Calculated properties

With r²SCAN+rVV10, we obtain for the reaction Sc-O + HF → Sc-F + H-O of one molecule with one Sc-O bond in amorphous phase of Sc$_{2}$O$_{3}$ (at one 2.45 Å bond picked as typical, with the attacked Sc bonded to 7 O, and the leaving O to 5 Sc at angles of 89°, 89°, 92° and 155° to the bond, in the product) (remark: a learned potential made the glass; other bonds change too; the molecule falls apart with no barrier; the attacked bond doesn't fully break) a distance from the attacked Sc to the leaving O of 2.81 Å, a distance from the attacked Sc to the molecule's F of 2.34 Å, a distance from the molecule's F to the transferred H of 1.64 Å and a distance from the leaving O to the transferred H of 0.98 Å.